DFT results

We ran r2SCAN on r2SCAN+rVV10 geometries on an O atom (bonded to O and Ga of the surface) of adsorbed atomic O on amorphous InGaZnO₄ bearing 6.9 OH groups per square nanometer (surface coverage 0.86 nm⁻²) (remark: one small patch, and a learned potential made the glass; the surface is metastable, as it has a lower form; a bond of the surface opens; less sure, as electrons probably drifted into a level that the hole pulls down) and found that its Bader charge of O (with the core hole, counting its charge) is -0.35 e and its adsorbate's gain of Bader electrons with the core hole (which overstates the charge transfer) is 0.71.
When gaseous PtBr(CO)2⁺ (singlet, cation of: bromodicarbonylplatinum) is calculated with ωB97X-D3(BJ), the Pt-Br distance is 2.314 Å, the shortest Pt-C distance (center to ligand) is 1.848 Å, the longest Pt-C distance (center to ligand) is 1.978 Å, the smallest Br-Pt-C angle is 96 degrees, the largest Br-Pt-C angle is 171 degrees and the C-Pt-C angle is 94 degrees.
When CaCu5-type LaCu₅ is calculated with r2SCAN + spin-orbit coupling + Boltzmann transport (remark: the same calculation in r2SCAN missed its lab check; the phonons aren't converged), the phonon-limited resistivity at 373 K (along a) is 43.5 μΩ cm, the phonon-limited resistivity at 373 K (along c) is 19.4 μΩ cm and the phonon-limited resistivity at 373 K (averaged over directions) is 30.8 μΩ cm.
When HCl(a) → Cl(a) + H(a) on the Mo(110) surface predosed with carbon to a coverage of 5.3 atoms/nm² (surface cell area 1.12 nm²) is calculated with rev-vdW-DF2 (remark: this method missed its lab check on clean surfaces' barriers; the layer has a lower arrangement that the search missed; any barrier to entering the layer is left out; the saddle is mainly another motion than the bond's breaking), the energy of the transition state relative to the gas-phase reactant is -0.33 eV.
We ran r2SCAN-D4//ωB97X-D3(BJ) on the gas-phase dissociative electron attachment e⁻ + W(O)Me2 → WMe2 + O⁻ (remark: not checked against measurements; a ground state's spin is unsure) and found that its thermochemical threshold energy at 0 K is 6.24 eV.
When the complex formed by C in an interstitial position and substitutional Au in diamond cubic Si (charge -2, spin 1/2, about Cs symmetry, nucleus: Si with 1 C at 1.82 Å, 3 Si at 2.34 to 2.49 Å and 1 Au at 2.52 Å, 1.82 Å from the atom with the most spin) is calculated with PBEsol on HSE06 geometries (remark: another electronic state than HSE06's; the isotropic part lacks core polarization), the isotropic ²⁹Si hyperfine coupling a is 5.49 MHz and the axial ²⁹Si hyperfine coupling b (A∥ = a + 2b) is -0.07 MHz.
We ran transition-state theory on RPBE//r2SCAN+rVV10 on the reaction N-H* + TiCl4 → N-TiCl3* + HCl (first ligand exchange) on TiN(111), with a full layer of NH in the places of the next N (0.93 nm² surface cell) (remark: r2SCAN+rVV10 missed its lab check on barriers; a higher saddle may lie on the way; a lower path may exist) and found that its log10 of the rate of crossing the barrier in s⁻¹ (from the gas at 1 Torr, per free site, 200 °C) is -14.6, its log10 of the rate of crossing the barrier in s⁻¹ (from the gas at 1 Torr, per free site, 300 °C) is -11.9, its log10 of the rate of crossing the barrier in s⁻¹ (from the gas at 1 Torr, per free site, 400 °C) is -9.9, its log10 of the rate constant of crossing the barrier in s⁻¹ (from the adsorbed state, 100 °C) is -11.2, its log10 of the rate constant of crossing the barrier in s⁻¹ (from the adsorbed state, 200 °C) is -6.5 and its log10 of the rate constant of crossing the barrier in s⁻¹ (from the adsorbed state, 300 °C) is -3.5.
When the reaction [C5H9O2]* + HfCl4 → Cl* + [C5H9O2]HfCl3 at a full inhibitor layer of pivalic acid (bound by tBuCOOH + NH2* → C5H9O2* + NH3; 3.4 per nm²), less one molecule per cell, on a-Si₃N₄ with 4.3 NH₂/nm² and 4.3 NH/nm² (1.16 nm² supercell) is calculated with rev-vdW-DF2//r2SCAN+rVV10 (remark: not checked against measurements; an unconfirmed saddle; its edge-sharing tetrahedra may be unusually reactive; one patch of a glass that a learned potential made; the slab has a lower form), the transition-state energy (relative to the separated reactants) is 0.73 eV and the activation barrier (from the adsorbed state) is 1.77 eV.